Simulation summary

[PET-OMat-S (machine-learned potential)] AuCdZr2 (P21/m): VRH shear modulus G = 38.06 GPa, polycrystalline Young's modulus (Hill) = 100.9 GPa, highest zone-center phonon frequency of the computed cell = 204.6 cm⁻¹, VRH Poisson's ratio = 0.326, polycrystalline longitudinal elastic wave velocity vl = 3.915 km/s, transverse sound velocity vt of the polycrystalline aggregate = 1.989 km/s
[r²SCAN+D3(BJ)] Zn3Au2 (P-3m1), (10-10) slab, 11.1 Å slab: average DOS within approximately ±0.2 eV of the Fermi level = 0.291 states/eV per atom
[PET-OMat-S (machine-learned potential)] Na3Rb2Br5 (C2/m), (010) slab, 8.9 Å slab: γ_surf = 0.19 J/m2
[HSE06 hybrid DFT] Ru6NbHf5 (Immm), (001) slab, 20.3 Å slab: average DOS within approximately ±0.2 eV of the Fermi level = 0.364 states/eV per atom
[HSE06@PBE] LaCO (C2/m), (010) slab, 7.9 Å slab: calculated E_gap = 4.48 eV
[r2SCAN meta-GGA] Y6As2PTe3 (P-1), Cl substituting for Te (site 2 of 2), 1 in 9: average DOS within approximately ±0.4 eV of the Fermi level = 0.352 states/eV per atom
[HSE03] Rh3Pu (Pm-3m), (111) slab, 9.1 Å slab: vacuum work function = 3.90 eV
[HSE12s] Sn2NbHfS8, neutral antisite Hf on the Sn sublattice (site 1 of 2) in a sheet, calculated in a cell of 36 atoms: vacuum work function = 5.74 eV
[PET-OMat-S (machine-learned potential)] Pb3CoZr5 (P63/mcm), Cu on the Co site, 1/4 substitution: substitution energy E_sub = 0.00 eV
[MACE-MPA-0 (machine-learned potential)] RhCaSi (P4/nmm): lowest Γ-point phonon frequency excluding acoustic modes (imaginary reported as negative) = 133.7 cm⁻¹
[GGA-PBEsol] MoTa2 (P4/nmm), (100) slab, 8.0 Å slab: average DOS within approximately ±0.2 eV of the Fermi level = 1.036 states/eV per atom
[BEEF-vdW] W4S6TeSe (Pm): orientationally averaged effective hole mass (harmonic average) = 1.065 mₑ, alloy formation enthalpy from the P2/m parent compounds W2S3Se and W2S3Te = 1.890 meV/atom
[SevenNet-0 (machine-learned potential)] Ta5S8, Nb substituting for Ta (site 1 of 3) in a sheet, 1 in 10: substitution energy E_sub = -0.02 eV
[vdW-DF-cx] In2Sn7 (P-31m), (10-10) surface, 9.8 Å film: average DOS within approximately ±0.2 eV of the Fermi level = 0.441 states/eV per atom
[N12] Zn4Pt4La3 (C2/m), Ga on the Zn site, 1/12 substitution: average DOS within approximately ±0.4 eV of the Fermi level = 0.541 states/eV per atom
[GGA-PBEsol] orthorhombic perovskite InBiO3 (Pna21): E_f = -1.47 eV atom⁻¹
[GGA-PBEsol] Au4Ni3 (I4/mmm), Pd on the Au site (13-fold site), 1/20 substitution: average DOS within approximately ±0.4 eV of the Fermi level = 1.165 states/eV per atom, spin polarization near the Fermi level = -30.99 %, net spin magnetisation per cell = 5.565 Bohr magnetons, largest atomic spin magnetic moment = 0.569 Bohr magnetons
[PET-OMAD-S (machine-learned potential)] AlV3Zr2 (R-3m), neutral vacant Al site, 24-atom supercell, referenced to the pure elements: formation energy = 3.16 eV
[DFT-LDA] HfZrAl4 (F-43m), Nb substituting for Zr, 1 in 4 (remark: doubtful: it includes the strain energy of another functional's geometry): substitution energy E_sub = 0.84 eV
[mBEEF] Mo2TiZrGe2 (Pmn21) (remark: doubtful: it includes the strain energy of another functional's geometry): E_f = -0.57 eV atom⁻¹
[GGA-PBEsol] PbAt2 (P63mc): orientationally averaged effective hole mass (harmonic average) = 0.529 mₑ
[r²SCAN+D3(BJ)] Sb4Te2Se (C2/m), Cl on the Te site (site 1 of 2), 1/12 substitution: lattice parameter a = 7.359 Å, lattice constant b = 4.265 Å, lattice parameter c = 27.65 Å, avg. dopant–NN distance (3 neighbors) = 2.986 Å, change in average atomic volume = -0.117 %
[HISS] NbRbCs2OF5 (I4mm), (100) slab, 13.3 Å slab (remark: doubtful: it includes the strain energy of another functional's geometry): γ_surf = 0.24 J/m2
[r2SCAN meta-GGA] Zn3HgTe4 (Pm): lattice parameter a = 7.237 Å, lattice constant b = 4.384 Å, lattice parameter c = 7.614 Å